Simulation summary

We ran PBEsol on TiMoPt$_6$ in P4/mmm and found that its lowest zone-center optical phonon frequency (negative if imaginary) is 85.64 cm⁻¹.

We ran HSE06 on Ba2AgAuO4 in C2/m (+1.12% shear strain between [100] and [001]) and found that its calculated minimum direct energy gap is 2.303 eV, its strain energy is 0.232 meV per atom and its tangential stress is 0.365 GPa.

We ran PET-OMAD-S (machine-learned potential) on SrCdC$_2$N$_4$ in P2/m and found that its average κ$_L$ at 300 K is 2.834 W m-1 K-1 and its average κ$_L$ at 300 K (isotopically pure) is 2.839 W m-1 K-1.

We ran HSE06+D3(BJ) on In$_3$GaSb$_4$Se$_4$ in Cm and found that its B$_0$ is 26 GPa.

When ScIrGa$_2$ in Cmcm (uniaxially strained by +3% along [010]) is calculated with vdW-DF2, the cell volume per atom is 18.6 Å³ per atom.

We ran HSE06 on HfCo$_5$ in Cmmm (remark: doubtful: the cell isn't fully relaxed) and found that its cell volume per atom is 13.3 Å³ per atom.

When DyIrSi$_3$ in I4mm (uniaxially strained by -1% along [100]) is calculated with r2SCAN (remark: doubtful: the cells may be in different spin or electronic states, so their differences needn't come from the stated change), the electronic density of states near the Fermi level (within about 0.2 eV) is 0.770 states/eV per atom, the spin polarisation near the Fermi level is -69.55 %, the maximum local spin moment is 4.570 μ_B, the strain energy is -5.976 meV per atom and the σ (uniaxial, tension positive) is -1.942 GPa. In the lab, unstrained DyIrSi3 (I4mm) shows an ordered moment of 8.7 μB (for Dy, average moment, incommensurate modulated structure, 161Dy Mossbauer).

When Zn$_2$Cd$_3$S$_3$Se$_2$ in R3m is calculated with MACE-MPA-0 (machine-learned potential), the lowest zone-center optical phonon frequency (negative if imaginary) is 24.19 cm⁻¹.